{"formula": "AgAlSiS4", "sg": "I-4, tetragonal", "case": "+0.5% equibiaxial strain in (001)", "xc": "r2SCAN", "energy relative to the unstrained cell [meV/atom]": 0.129, "mean in-plane stress, positive in tension [GPa]": 0.183}
{"formula": "ScMnNiPt", "sg": "F-43m", "xc": "rMS-RPBEl", "formation energy [eV/atom]": -0.6}
{"formula": "BeMgCd2Te2Se2", "sg": "Cmm2, orthorhombic", "xc": "PBEsol+D3", "mean electron effective mass [m_e]": 0.12}
{"formula": "RuRh2Pt", "sg": "I4/mmm", "xc": "PBEsol", "bulk modulus [GPa]": 309}
{"formula": "Hf8TeSeS2", "sg": "Imm2, orthorhombic", "xc": "AM05", "remark": "doubtful: it includes the strain energy of another functional's geometry", "formation energy [eV/atom]": -0.8}
{"formula": "LaIr3Ni2 intermetallic", "sg": "P6/mmm, hexagonal", "xc": "optB88-vdW", "formation energy [eV/atom]": -0.5}
{"formula": "BeZn3S4", "sg": "P-4m2", "xc": "WC", "volume [Å³/atom]": 18}
{"formula": "lead indium oxide Pb2In2O5", "sg": "P4/mmm, tetragonal", "case": "in the Ba2In2O5 lattice", "xc": "HSE06", "mean distance to the nearest neighbour [Å]": 2.274, "mean distance from the Pb site to its first shell of neighbours [Å]": 2.975}
{"formula": "sodium lithium zirconium fluoride NaLiZrF6", "sg": "P312, trigonal", "xc": "HSE06+BSE", "binding energy of the lowest direct exciton [eV]": 3.535, "energy of the lowest bright exciton [eV]": 6.292, "refractive index at 589 nm with excitons": 1.561}
{"formula": "BaPd2Pt2Ag intermetallic", "sg": "Imm2, orthorhombic", "xc": "HSEsol", "density of states within about 0.2 eV of the Fermi level [states/eV per atom]": 0.321}
{"formula": "ordered Sn0.5Si0.5O2", "sg": "I-4, tetragonal", "case": "uniaxially strained by -3.6% along [100]", "xc": "PBEsol", "calculated band gap [eV]": 3.3}
{"formula": "Ti2ZnSn intermetallic", "sg": "C2/m, monoclinic", "xc": "HSE06", "density of states within about 0.4 eV of the Fermi level [states/eV per atom]": 0.493}
{"formula": "Mg2SSe", "sg": "P-4m2", "xc": "M05", "calculated smallest direct gap [eV]": 5.319}
{"formula": "barium platinum arsenide BaPt2As", "sg": "I-42d, tetragonal", "xc": "HISS", "remark": "without LO-TO splitting", "highest zone-center phonon frequency [cm-1]": 323}
{"formula": "hexagonal diamond tin", "case": "-1% equibiaxial strain in (0001)", "xc": "GFN1-xTB (tight binding)", "lowest optical phonon at the zone centre (negative if imaginary) [cm⁻¹]": 23.02}
{"formula": "La3CSb", "sg": "Pm-3m, cubic", "xc": "MS1", "formation energy [eV/atom]": -0.6}
{"formula": "W2IrCu intermetallic", "sg": "Fmmm, orthorhombic", "xc": "r2SCAN+SOC", "density of states within about 0.4 eV of the Fermi level [states/eV per atom]": 0.834}
{"formula": "Sc3In3AlN7", "sg": "R3m", "xc": "r2SCAN", "lowest optical phonon at the zone centre (negative if imaginary) [cm⁻¹]": 69.24, "mean lattice thermal conductivity at 300 K [W/(m K)]": 6.187, "lattice thermal conductivity across the c axis at 300 K [W/(m K)]": 6.478, "mean lattice thermal conductivity at 300 K with a single isotope of each element [W/(m K)]": 6.191}
{"formula": "potassium lithium platinum oxide K2Li2PtO4", "sg": "C2/m, monoclinic", "xc": "r2SCAN+D3(BJ)-ATM", "static dielectric constant": 9}
{"formula": "Ti2Ga intermetallic", "sg": "P63/mmc, hexagonal", "xc": "r2SCAN", "remark": "without LO-TO splitting", "highest zone-center phonon frequency [cm-1]": 305}
{"formula": "BaFeSeO6", "sg": "P312, trigonal", "xc": "PBEsol", "shear modulus (Hill average) [GPa]": 48.67, "Young's modulus (Hill average) [GPa]": 127.3, "elastic constant C11 [GPa]": 229.5, "elastic constant C12 [GPa]": 100.9, "elastic constant C13 [GPa]": 58.42, "elastic constant C33 [GPa]": 143.8}
{"formula": "boron nitride", "sg": "F-43m, cubic", "xc": "PBEsol", "mean lattice thermal conductivity at 300 K [W/(m K)]": 908.4, "mean lattice thermal conductivity at 300 K with a single isotope of each element [W/(m K)]": 1908, "measured": "thermal conductivity 6 W/(cm K) (cubic, polycrystal)"}
{"formula": "beryllium zinc cadmium telluride BeZn2CdTe4", "sg": "P-42m, tetragonal", "xc": "MACE-MPA-0 (machine-learned potential)", "lowest optical phonon at the zone centre (negative if imaginary) [cm⁻¹]": 42.77}
{"formula": "Pt4Cu intermetallic", "sg": "I4/mmm, tetragonal", "xc": "HSE12", "calculated band gap [eV]": 0.0}